Computed values

Task: estimate the PBE0-D3(BJ)//ωB97X-D3(BJ) result for the gas-phase dissociative electron attachment e⁻ + Ru(CO)3(thf) → Ru(CO)2(thf)⁻ + CO (thf: tetrahydrofuran) (remark: not checked against measurements).
Answer: thermodynamic threshold energy at 0 K 1.14 eV